Simulation summary

formula; symmetry; system; method; computed electronic band gap [eV]; measured
SnSi2GeO8; P-1; -; LDA+U; 2.38; -
Ga3ScO6; R3; -; mBJ; 5.42; -
In2SeS; -; nanosheet; PBE; 1.57; -
AlTaO4; Cmmm; -1% biaxial strain in the (100) plane; PBEsol; 1.76; -
Mn3VO8; R-3m; +2.25% uniaxial strain along [11-20]; LDA; 0.00; -
Ga3InP4; R3m; +2.4% uniaxial strain along [1-100]; PBE; 0.71; -
In4TeSe2S; Fmm2; -3% biaxial strain in the (001) plane; HSE06; 0.20; -
TaNbSeTe3; P3m1; -; rev-vdW-DF2; 0.00; -
GaSe; -; nanosheet, +0.75% biaxial strain in its plane; PBE0@PBE; 3.29; -
Ge2S3Se; -; nanosheet; revTPSS; 0.32; -
Si3CO8; C2; +1.5% biaxial strain in the (001) plane, other dimensions held; GLLB-SC; 9.80; -
Pt2TeSe3; P2/m; -1% biaxial strain in the (001) plane; LDA; 0.00; -
α-B; R-3m; -0.8% biaxial strain in the (10-10) plane; HSE06; 1.96; unstrained B (phase not stated): band gap 1.6 eV (298 K, indirect)
monoclinic HfO2; P21/c; -2% biaxial strain in the (001) plane; mBJ; 5.78; unstrained HfO2 (monoclinic, P21/c): band gap 6.0 eV (approximate)
CdPt3O6; Cmmm; on the lattice of Pt3ZnO6; LDA; 0.30; -
Zr2AlKO6; Amm2; -; r2SCAN; 3.63; -
NiPtCo2Fe4; C2/m; -; PBEsol; 0.00; -
MoW2S3Se3; Cm; -0.75% biaxial strain in the (001) plane; GFN1-xTB (tight binding); 1.41; -
ZnMgY4Se8; F-43m; at 2 GPa; PBE0@PBE; 2.23; -
Pt3Pb2TeS; R3m; -1% uniaxial strain along [0001]; PBE; 0.00; -
AlIn2N3; P-3m1; -; r2SCAN; 1.65; -
NbTaO5; Pm; -2.25% uniaxial strain along [100]; GW (G₀W₀@PBE); 2.93; -
ZrSi3O8; Fmm2; -; r2SCAN; 5.41; -
CdMgTe2; R3m; on the lattice of MgZnTe2; LDA; 1.60; -